Computed values

Calculations on RbCsGaF₅ (space group Pmmm, #47) with PET-MAD-S 1.6 (machine-learned potential) yield a formation energy of -3.07 eV/atom.

With GW (G0W0@HSE06), we obtain for ScCa₂BiO₆ (space group R3, #146) (under +3.38% shear between [0001] and [112̄0]) a calculated smallest direct gap of 4.830 eV.

Calculations on ordered CsNa₁.₅Li₀.₅Sb₀.₅As₀.₅ (space group Pm, #6) with DFT (LDA) yield a hole mass (harmonic mean over directions) of 0.840 m_e, a shear modulus (Hill average) of 7.64 GPa, a Young's modulus (Hill average) of 19.81 GPa, a Poisson's ratio (Hill average) of 0.296 and a longitudinal speed of sound in a polycrystal of 2.740 km/s.

With DFT (r2SCAN), we obtain for ordered MgSe₀.₁₂₅S₀.₁₂₅Te₀.₇₅ (space group Pm, #6) a mean distance from Mg to its 4 nearest neighbours of 2.731 Å.

With DFT (LDA), we obtain for KIrS2 (space group R3m) (+3% uniaxial strain along [0001], other dimensions held) an energy relative to the unstrained cell of 5.615 meV/atom and a uniaxial stress, positive in tension of 3.040 GPa.

With DFT (r2SCAN), we obtain for Ca₂Cl₃F (space group Pmn2₁, #31) a mean electronic relative permittivity of 2.910 and a long-wavelength refractive index (mean over directions) of 1.706.

Calculations on LaOsSi3 (space group I4mm) (-3% biaxial strain in the (001) plane, other dimensions held) with DFT (PBEsol) yield a density of states within about 0.2 eV of the Fermi level of 0.363 states/eV per atom, an energy relative to the unstrained cell of 30.73 meV/atom and a mean in-plane stress, positive in tension of -9.850 GPa.

Calculations on SrMgO2 (space group P4/mmm) with MS-B86bl yield a calculated smallest direct gap of 2.201 eV.

Calculations on Mo₂B₃ (space group Imm2, #44) with DFT (r2SCAN) yield a density of 7.695 g/cm³, a mean distance to the nearest neighbour of 1.987 Å, a lattice constant a of 3.032 Å, a lattice constant b of 3.083 Å, a lattice constant c of 10.36 Å and a mean distance from the Mo site to its first shell of neighbours of 2.325 Å.

Calculations on TiTaNi₂Al₄ (space group Pmm2, #25) (uniaxially strained by -2% along [001]) with PET-OMat-S (machine-learned potential) (remark: doubtful: it relaxed to a cell whose proportions differ from the given one's by over 8%) yield a volume of 14.6 Å³/atom.

With DFT (PBEsol), we obtain for LiZrPdAl (space group F4̄3m, #216) an elastic constant C44 of 96.69 GPa, a Poisson's ratio (Hill average) of 0.259, a longitudinal speed of sound in a polycrystal of 5.935 km/s, a transverse speed of sound in a polycrystal of 3.386 km/s and an elastic Debye temperature of 448.3 K.

With hybrid DFT (HSE06), we obtain for MgZr₂Rh (space group P4mm, #99) (at 1.5 gigapascals) a density of states within about 0.2 eV of the Fermi level of 0.373 states/eV per atom and a mean Fermi velocity of 4.976 10⁵ m/s.